## monoclinic In₂S₅ (space group Cc, monoclinic)
r2SCAN+rVV10 and r2SCAN results
remark: signs depend on the cell's orientation
piezoelectric modulus e31: 0.47 C/m²
piezoelectric modulus e32: 0.45 C/m²
piezoelectric modulus e33: -2.52 C/m²
piezoelectric modulus e35: -0.67 C/m²

## sulvanite-type Cu₃Se₄Ta
DFT-r2SCAN results
remark: signs depend on the cell's orientation
piezoelectric modulus e14: -0.11 C/m²

## wurtz-kesterite Cu₂S₄SiZn
DFT-r2SCAN results
remark: signs depend on the cell's orientation
piezoelectric modulus e31: 0.01 C/m²
piezoelectric modulus e32: -0.02 C/m²
piezoelectric modulus e33: 0.02 C/m²
piezoelectric modulus e35: 0.04 C/m²

## YBO2Se (space group Cmc21)
DFT-r2SCAN results
remark: signs depend on the cell's orientation
piezoelectric modulus e15: 0.00 C/m²
piezoelectric modulus e24: 0.02 C/m²
piezoelectric modulus e31: 0.04 C/m²
piezoelectric modulus e32: -0.04 C/m²
piezoelectric modulus e33: -0.15 C/m²